Crystal & Space group & Functional & Result \\
\hline
HfTi2 intermetallic & P-62m & r²SCAN & bare intraband plasma frequency ħω_p 2.86 eV; lowest bare plasma energy over all polarisations 2.76 eV; ħω of the lowest plasmon 9.58 eV; solar-weighted absorptance of an optically thick sample 40 %; T_lum (film thickness 10 nm) 17 %; bandwidth of hyperbolic dispersion 0.00 eV \\
MgIn4 intermetallic & P4/mmm & r²SCAN & Bader partial charge averaged over Mg sites 1.44 e; Bader partial charge averaged over In sites -0.36 e \\
La4YSc & Cmmm & r²SCAN & mean atomic volume 35 Å^3/atom \\
UScTc2 intermetallic & P4/mmm & r²SCAN & U spin moment magnitude (with SOC) 0.00 μ_B; net spin moment μS from a spin-orbit calculation 0.00 μB per formula unit \\